formula; case; functional; remark; result
tetragonal (P42/nmc) Hf0.5Zr0.5O2 with Ga on 9.38% of the cation sites and V on 9.38% of the cation sites; stress-free, one quasi-random Hf13Zr13Ga3V3O64 cell; LDA; "not checked against measurements; the tetragonal cell is distorted, and is tetragonal only on average"; "pseudocubic short-axis length 4.982 angstrom; intermediate edge length of the pseudocubic cell 4.994 angstrom; maximum pseudocubic lattice parameter 5.183 angstrom"
one Ta atom on defect-free freestanding single-layer 1H-MoTe₂; -; HSE06+rVV10 on r²SCAN+rVV10 geometries; "the same calculation in r2SCAN+rVV10 missed its lab check; the top is a crossing of two electronic states"; energy at the top of the pass-through barrier, relative to the atom far from the sheet -2.11 eV
gas-phase reaction AlH2I → AlHI + H; -; a collision-limit estimate on PBE0-D3(BJ) with Lindemann falloff; not checked against measurements; log10(k_max / s⁻¹) at 300 °C in 100 Pa N₂, with k_max an upper bound on the rate constant -17.3
amorphous oxide with a metal composition of In:Ga:Zn = 1:2:1; "O atom (bonded to 2 In and 1 Ga; 2.42 Å from the defect) at an O vacancy holding one H (charge +1; as H on metal; the missing O was bonded to 1 In and 2 Ga; nearest metals Ga at 1.9 Å, In at 2.0 Å, Ga at 2.9 Å, In at 3.1 Å and Zn at 3.3 Å)"; HSE06 on r²SCAN geometries; "such values missed their lab check; a learned potential made the glass; includes a lasting rearrangement of the glass"; C_Q (e²qQ/h) of ¹⁷O -4.22 MHz
anion dissociation (RuS₂⁻ → RuS + S⁻, gas phase); -; ωB97M-V//ωB97X-D3(BJ); "not checked against measurements; unsure, as CCSD(T) disagrees; a ground state's spin is unsure"; 0 K dissociation energy 3.97 eV
underdense amorphous InGaZnO₄ of density 4.75 g/cm³; O atom (bonded to 1 In, 1 Ga and 1 Zn at 1.83 to 2.10 Å), defect-free, quenched sample 4; r²SCAN with semicore states; "such values missed their lab check; a learned potential made the glass"; C_Q (e²qQ/h) of ¹⁷O 5.55 MHz
bilayer of a-HfO₂ on top of a-InGaZnO₄; model's 2 Zn atoms bonded to three O in the amorphous InGaZnO4 in a stack; PBEsol on HSE06 geometries; "atoms' shifts narrowly missed their lab check; one small model of the interface"; "mean initial-state Zn 2p binding energy shift relative to the average in the amorphous InGaZnO₄ interior -0.05 eV; lowest initial-state Zn 2p BE shift with respect to the average line position inside the a-InGaZnO₄ -0.18 eV; maximum initial-state Zn 2p core-level shift relative to the mean line inside the amorphous InGaZnO₄ 0.08 eV"
decomposition of adsorbed CH₂OH to adsorbed CH₂ and adsorbed OH on the Mo(111) surface; -; RPBE//rev-vdW-DF2; -; activation energy from the adsorbed reactant 0.35 eV
clean a-Al₂O₃; reaction AlCl3(TMEDA)* + 3 H* (on O) → Al vacancy holding 3 H + AlCl3(TMEDA)(g) (TMEDA = tetramethylethylenediamine) at a top Al atom (originally bonded to 3 O), 1.11 nm² cell; RPBE//r²SCAN+rVV10; "not checked against measurements; a state may be metastable; one patch of a glass that a learned potential made"; ΔE_des of the etch product 0.63 eV
Ca-doped polar orthorhombic HfO₂ (Pca2₁) with Ca on 3.12% of cation sites and charge-compensating vacancies on 1.56% of O sites; (001) film at +1% biaxial strain, one quasi-random Hf31CaO63 cell; r²SCAN+rVV10; -; "mean net Bader charge of Ca 1.58 e; mean net Bader charge of Hf 2.73 e; mean net Bader charge of O -1.37 e"
(101) face of alpha-cristobalite SiO₂ carrying 4.9 hydroxyls per square nanometre as single silanols; intact adsorbed MeOH, coverage 0.61 per nm²; r²SCAN on r²SCAN+rVV10 geometries; -; ΔE_vac (adsorbate-covered minus adsorbate-free surface) -0.38 eV
gaseous Al(iBu)3; -; PBE0-D3(BJ); -; "dipole moment 0.19 D; E(HOMO) -6.90 eV; calculated energy difference between the LUMO and the HOMO 6.52 eV; zero-point vibrational energy 953.1 kJ/mol; standard absolute molar entropy, 298 K 572 J/(mol K); harmonic wavenumber of the most intense infrared absorption 3111 1/cm"
HfBr₄ adsorbed on the clean Cu₂O(111) surface; coverage 0.81 per nm², intact; r²SCAN+rVV10; "partly dissociated, with a bond stretched by over 18%; the gap nearly closes, so it's sensitive to the cell and method; the surface is metastable, as it has a lower form; a bond of the surface opens"; "E_ads,nl (nonlocal dispersion part of the adsorption energy) -0.69 eV; ΔZPE_ads 0.03 eV; highest adsorbate harmonic frequency 316 1/cm"
Ta(HBr)(NH₂)Br₃(ads) → Ta(NH₂)Br₃(ads) + HBr(ads) on ε-TaN(101̄1) (N termination); -; optB88-vdW//rev-vdW-DF2; this method puts whole depositions too far uphill; energy change of the surface reaction, each species adsorbed on its own -0.94 eV
the aqueous cleavage of the Si-N bond of SiF3-NHSiH3 (a cluster model of silicon nitride) by HF with H3PO4; 3 further explicit waters, etchant at 1 mol/L, its parts already together, associative path; PBE0-D3(BJ)/SMD//B3LYP-D4; this method missed its lab check; "Gibbs free energy change for forming the third intermediate (adduct) from the isolated reactants at 25 °C -37.1 kJ/mol; product-complex free energy at 25 °C, referenced to the free reactants -46.7 kJ/mol"
thermal ALD of NiAl on the Al/Ni-terminated (110) surface of NiAl (first half-cycle NiCl₂, second half-cycle AlH₃(N(CH₃)₃)); doses: 10 Pa for 2 s then 100 Pa for 10 s, with 5 s purges; a mean-field microkinetic model on r²SCAN+rVV10//rev-vdW-DF2 (worse than guessing on published processes); "this model missed its lab check; growth from the precursor alone may be false; growth, off the film's composition, with solid C favoured; the co-reactant alone keeps depositing its own metal"; "net number of Al atoms deposited per unit area per cycle at 100 °C 0.077 atoms/nm²; net number of Ni atoms deposited per unit area per cycle at 100 °C 0.62 atoms/nm²"